Calculated properties

ferroelectric lithium metaniobate [R3c, no. 161], titanium substituting for lithium
functional: DD-RSH-CAM
remark: less sure for a partly filled d or f shell; a charge may not be stable; this method missed its lab check
transition level below conduction band (+2/+1): 0.96 eV
transition level below conduction band (+1/0): 0.96 eV

interstitial H in amorphous In-Hf-Zn-O with an In:Hf:Zn atomic ratio of 3:1:2, sample-averaged
functional: HSE06 (relaxed in HSE06)
remark: a learned potential made the glass; not checked against measurements; the RPA puts such levels lower in energy
transition level below conduction band (+1/-1, between each charge's most stable site, counting only the hydride at -1): -0.59 eV

interstitial H in amorphous In-Ga-Mg-O with an In:Ga:Mg atomic ratio of 1:1:1, number of atoms: 154, sample index: 6
functional: DD-PBE0
remark: a learned potential made the glass; not checked against measurements
transition level below conduction band (+1/-1, between each charge's most stable site, counting only the hydride at -1): 0.04 eV
transition level below conduction band (+1/-1, between each charge's most stable site): 0.55 eV

interstitial H in non-crystalline In-Si oxide of metal ratio In:Si = 14:1, sample-averaged
functional: HISS
remark: a learned potential made the glass; not checked against measurements
transition level below conduction band (+1/-1, between each charge's most stable site, counting only the hydride at -1): -0.98 eV

Hf on N's site in free-standing monolayer h-BN
functional: dielectric-dependent range-separated hybrid r²SCAN
remark: the conduction band edge is a weakly bound state; a charge is only barely stable; such values missed their lab check
transition level below conduction band (+2/+1): 7.63 eV

an O vacancy in amorphous In-Ga-Zn oxide (In:Ga:Zn = 3:2:1), 174-atom sample no. 6
functional: DD-PBE0
remark: a learned potential made the glass; not checked against measurements
transition level below conduction band (+2/0, between each charge's most stable site): -0.13 eV

interstitial H in amorphous Sn-Zn oxide (Sn:Zn = 1:1), mean over sites
functional: HSE06 (relaxed in HSE06)
remark: a learned potential made the glass; not checked against measurements; the RPA puts such levels lower in energy; some of its traps are shallow in r2SCAN, and may ionise in a larger cell
transition level below conduction band (+1/-1): -0.62 eV
transition level below conduction band (+1/-1, after any downhill hop at each charge): -0.62 eV

Cl_O in amorphous In-Ga-Zn-O (In:Ga:Zn = 2:2:1), O site originally coordinated by Ga (1.93 Å), two In (2.09 and 2.15 Å) and Zn (2.15 Å)
functional: HISS
remark: a learned potential made the glass; not checked against measurements; one site in one model; one of its charges may have a lower form; includes a lasting rearrangement of the glass
transition level below conduction band (+1/-1): -0.27 eV

O-site vacancy in amorphous quaternary In–Sn–Zn–O, In:Sn:Zn = 3:1:2, mean across sites
functional: HSE06 (relaxed in HSE06)
remark: a learned potential made the glass; not checked against measurements; the RPA puts such levels lower in energy; some of its traps are shallow in r2SCAN, and may ionise in a larger cell; leaves out sites that trap nothing; at some sites another trap is over 1 eV lower
transition level below conduction band (+2/0): -0.47 eV
transition level below conduction band (+2/0, after any downhill hop at each charge): -0.54 eV

Cl on O's site in amorphous Ga2O3, mean over sites
functional: HSE06 (relaxed in HSE06)
remark: a learned potential made the glass; not checked against measurements
transition level below conduction band (+1/-1): 0.04 eV

interstitial O in amorphous In-Ga-Zn-O with an In:Ga:Zn atomic ratio of 2:1:2, mean across sites
functional: HSE06 (relaxed in HSE06)
remark: a learned potential made the glass; not checked against measurements, and a related check on crystals missed
transition level below conduction band (0/-1): 0.37 eV

two H trapped at one O vacancy in amorphous Ga–Zn–O with an Ga:Zn cation ratio of 1:5, mean across sites
functional: HSE06
remark: a learned potential made the glass; not checked against measurements; the RPA puts such levels lower in energy
transition level below conduction band (+2/0): 0.02 eV
transition level below conduction band (+2/0, after any downhill hop at each charge): 0.04 eV